First-principles data

At the PBE+D3(BJ) level, CuGaIBr3 [Cm] shows a crystallographic density Dx of 5.181 g/cm3, a mean NN distance of 2.580 Å, a cell length a of 12.90 Å, a b lattice parameter of 3.871 Å, a c lattice constant of 6.542 Å and a conventional unit cell angle β of 101.3 deg.
According to r2SCAN meta-GGA, the (112̄0) facet of titanium tantalum carbide (TiTaC) [P3m1] (6.1 Å thick film) has a surface energy σ of 3.2 J m⁻².
At the PET-OMAD-S (machine-learned potential) level, a sheet of In6TeS5 shows a ΔEf of -0.5 eV/atom.
At the HSE06 hybrid DFT level, a neutral Te interstitial in AuAgTe4 [P2/c] (24-atom cell) shows a computed gap between the highest occupied and lowest unoccupied levels of 0.000 eV.